{"compound": "dissociation of adsorbed CO into C and O adatoms on Mo(110) with 10.7 preadsorbed F atoms per nm²", "system": "1.12 nm² of surface per periodic cell", "method": "rev-vdW-DF2", "remark": "the layer has a lower arrangement that the search missed", "C-O bond length in the transition state (breaking bond) [Å]": 1.79, "imaginary frequency of the transition state (magnitude, rigid slab) [cm-1]": 485, "q_ads(TS), net Bader charge [e]": -1.76, "ΔZPE‡ (forward) [eV]": -0.05}